Computed values

manganese impurity at the Σ5 (210)[001] symmetric tilt boundary in fcc rhodium, substituted for Rh, areal solute concentration 1.24 atoms/nm² by DFT-PBEsol -> local magnetic moment on the Mn solute 3.62 Bohr magnetons